When Mg2Al2Te2Se3 [P-3m1, no. 164] is calculated with DFT-HSE06, the calculated direct gap E_g^dir is 2.97 eV and the calculated band-gap energy (incl. SOC) is 2.41 eV.
When K2Sb4S7 [C2/c, no. 15] is calculated with DFT-HSE06, the calculated direct gap E_g^dir is 2.47 eV and the calculated band-gap energy (incl. SOC) is 2.25 eV.